r2SCAN meta-GGA run on Y8GeAs3Te3 (R-3m), neutral yttrium vacancy defect (6-fold site), 30-atom simulation cell, with respect to the elemental phases finished: formation energy E_f = 2.69 eV